With r2SCAN+rVV10, we obtain for the reaction O-Ru(EtCp)* + O3 → O-Ru(EtCpO3)* (oxidant's insertion; following O-H* + Ru(EtCp)(dmpd) → O-Ru(EtCp)* + Hdmpd; the grafted Ru is bonded to one O and one OH of the surface; dmpd = 2,4-dimethylpentadienyl) on α-cristobalite SiO2(101) with 4.9 single silanols per nm² (1.63 nm² cell) (remark: not checked against measurements; its electronic state is in doubt; the surface has already gained unpaired spins) an adsorption energy before reaction, E(adsorbed) − E(separated) of -1.29 eV.
With HISS, we obtain for a vacancy of In in InGaZnO4 (P2/m) (with its cations ordered, on the In site with 6 O neighbours at a mean 2.19 Å, net spin 1 μB at charge -2 and 0 μB at charge -3) (remark: such values missed their lab check) a PL band width W(0 K) for hole capture by the -3 state of 0.50 eV.